DFT results

Within r²SCAN, IrFe₁₄Cr (space group Cmmm, No. 65) is found to have a states at the Fermi level per eV per atom of its element (Cr 3d) of 0.56, a states at the Fermi level per eV per atom of its element (Fe 3d) of 0.40 and a states at the Fermi level per eV per atom of its element (Ir 5d) of 0.28.

Within r²SCAN, Sc3AlGe2 (space group Immm) is found to have a colour CIELAB (L*) of 72, a colour CIELAB (a*) of 5, a colour CIELAB (b*) of 0.00 and a colour CIELAB (C*) of 5.